[one-shot HSE06 on r2SCAN+rVV10 orbitals and geometries] Pca2_1 Hf0.5Zr0.5O2 (101) slab in vacuum (8 cation layers), polar c axis, alternating Hf/Zr planes, 2 × (O → 2 F) per 37 Å² surface cell on each side (remark: not checked against measurements; it may have no barrier to the lower form; only metastable): IP − IP_bare (each from the bulk valence band edge and averaged over both faces) = 2.19 eV
[one-shot HSE06 on r2SCAN+rVV10 orbitals and geometries] Pca2_1 HfO2 (111) slab in vacuum (4 cation layers), polar axis [001], coverage of 4 H2O per 45 Å² on each face, with 1 H⁺ per 45 Å² shifted from the positive face to the negative face (remark: not checked against measurements; some molecules are loosely bound and turn easily; sensitive to the arrangement of H): IP − IP_bare (each from the bulk valence band edge and averaged over both faces) = -1.64 eV
[one-shot HSE06 on r2SCAN+rVV10 orbitals and geometries] substrate-free ZrO2 film 8 cation layers thick, cut parallel to the (-101) plane of the monoclinic P21/c crystal, 1 H2O adsorbed on each surface per 35 Å² cell (remark: not checked against measurements; sensitive to the arrangement of H): IP − IP_bare (each from the bulk valence band edge and averaged over both faces) = 0.31 eV